Computed values

At the r2SCAN level, the (11-22) surface of Al2Mo3N6 (space group P6322) shows a surface energy of 2.83 J m-2.
At the r2SCAN level, the (101̄0) face of beryllium nitride (Be₃N₂) (space group P6₃/mmc) shows a surface energy of 1.60 J m-2.
At the r2SCAN level, the Hf₂PtN(130) surface (space group Cmcm) shows a surface energy of 1.85 J m-2.
At the r2SCAN level, the Sc₂Rh₃Al₉(110) surface (space group C2/c) shows a surface energy of 1.87 J m-2.
At the r2SCAN level, the (0001) surface of Ni7Cu5 (space group P63) shows a surface energy of 1.70 J m-2.
At the r2SCAN level, the W₃₁N₄₈(120) surface (space group Amm2) shows a surface energy of 2.07 J m-2.
According to r2SCAN, the Na₅WSbSe₈(021) surface (space group C2) has a surface energy of 0.17 J m-2.
According to r2SCAN, the Hf₇Mo₉Si₈(101) surface (space group Pm) has a surface energy of 2.48 J m-2.
At the r2SCAN+rVV10 level, the Tl₂ZnSiS₄(112) surface (space group I4̄) shows a surface energy of 0.42 J m-2.
According to r2SCAN+rVV10, the Nb₂IF₄(310) surface (space group Im3̄m) has a surface energy of 0.32 J m-2.
According to r2SCAN, the Ba₅Pt₂Ga₂O₅(001) surface (space group P4/mmm) has a surface energy of 0.46 J m-2.
At the r2SCAN level, the (101) surface of MgHfNb6O11 (space group P21/m) (remark: may be polar) shows a surface energy of 1.51 J m-2.